Calculated properties

TiAl5Mo3Ni3 (space group Cmm2) by r2SCAN (remark: doubtful: the cell and its end members may not have kept one structure) -> energy relative to the composition-weighted average of Ti2MoNi and Al2MoNi in their P4/mmm forms -8.399 meV/atom